Q: What does r2SCAN give for W2B in I4/mcm (-2.25% uniaxial strain along [001], other dimensions held)?
A: The mean distance to the nearest neighbour is 2.356 Å, the shortest distance from B to its first shell of neighbours is 2.327 Å and the longest distance from B to its first shell of neighbours is 2.370 Å.

Q: What does r2SCAN give for CoNi$_6$Sb in P4/mmm (+1% biaxial (110) strain at constant perpendicular cell length)?
A: The mean distance to the nearest neighbour is 2.498 Å, the shortest distance from Ni to its first shell of neighbours is 2.482 Å and the longest distance from Ni to its first shell of neighbours is 2.642 Å.

Task: estimate the PBEsol result for ZnInPTe in R3m (cell parameters taken from ZnInPSe).
Answer: mean distance to the nearest neighbour 2.379 Å and mean distance from the Te site to its 4 nearest neighbours 2.582 Å

Task: estimate the r2SCAN result for Sn$_2$GePb in P$\bar{6}$m2 (+1.6% biaxial (10$\bar{1}$0) strain at constant perpendicular cell length).
Answer: mean distance to the nearest neighbour 2.747 Å, shortest distance from Pb to its first shell of neighbours 2.882 Å and longest distance from Pb to its first shell of neighbours 3.028 Å

Task: estimate the r2SCAN result for Cr$_3$Te$_4$ in R$\bar{3}$ (cell parameters taken from Cr$_3$Se$_4$).
Answer: mean distance to the nearest neighbour 2.472 Å and mean distance from the Te site to its first shell of neighbours 2.584 Å

Q: What does PBEsol give for PbSn4Se5 in I4/m (on the lattice of PbSn4S5)?
A: The mean distance to the nearest neighbour is 2.868 Å and the mean distance from the Se site to its 6 nearest neighbours is 2.891 Å.

Task: estimate the HSE06 result for MgGa$_2$SnN$_4$ in Pmm2 (cell parameters taken from MgSc$_2$SnN$_4$).
Answer: mean distance to the nearest neighbour 2.054 Å and mean distance from the Ga site to its 5 nearest neighbours 2.181 Å

Q: What does r2SCAN give for Hf$_2$C in P$\bar{3}$m1 (cell parameters taken from Nb$_2$C)?
A: The mean distance to the nearest neighbour is 2.200 Å and the mean distance from the Hf site to its 3 nearest neighbours is 2.200 Å.

Task: estimate the r2SCAN result for In$_4$Al$_2$PSb$_5$ in P3m1 (cell parameters taken from Ga$_4$Al$_2$PSb$_5$).
Answer: mean distance to the nearest neighbour 2.587 Å and mean distance from the In site to its 4 nearest neighbours 2.661 Å

Task: estimate the r2SCAN+D3(BJ) result for 1T-molybdenum(IV) selenide (cell parameters taken from NbSe$_2$).
Answer: mean distance to the nearest neighbour 2.567 Å and mean distance from the Mo site to its 6 nearest neighbours 2.567 Å

Task: estimate the r2SCAN result for MoCo in Pm$\bar{3}$m (cell parameters taken from TiCo).
Answer: mean distance to the nearest neighbour 2.588 Å and mean distance from the Mo site to its 8 nearest neighbours 2.588 Å

Q: What does r2SCAN give for Ti$_3$TaCd$_2$C$_2$ in P3m1 (cell parameters taken from Ti$_3$TaIn$_2$C$_2$)?
A: The mean distance to the nearest neighbour is 2.348 Å and the mean distance from the Cd site to its 12 nearest neighbours is 3.078 Å.

Q: What does r2SCAN give for W$_3$Ta$_7$ in C2/m (cell parameters taken from Nb$_3$Ta$_7$)?
A: The mean distance to the nearest neighbour is 2.834 Å and the mean distance from the W site to its 8 nearest neighbours is 2.857 Å.

Q: What does PBEsol give for Pt$_2$Co$_3$Ni$_2$Al$_7$ in P2/m (shear strain of +1.5% between the [010] and [100] directions)?
A: The mean distance to the nearest neighbour is 2.469 Å, the shortest distance from Pt to its first shell of neighbours is 2.584 Å and the longest distance from Pt to its first shell of neighbours is 2.940 Å.

Q: What does r2SCAN give for Nb$_5$Cr$_4$ in I4/mmm (cell parameters taken from V$_5$Cr$_4$)?
A: The mean distance to the nearest neighbour is 2.464 Å and the mean distance from the Nb site to its 14 nearest neighbours is 2.697 Å.

Task: estimate the HSE06 result for AgCuIn$_2$S$_4$ in I$\bar{4}$2m (shear strain of +3.38% between the [001] and [110] directions).
Answer: mean distance to the nearest neighbour 2.398 Å, shortest distance from In to its first shell of neighbours 2.479 Å and longest distance from In to its first shell of neighbours 2.489 Å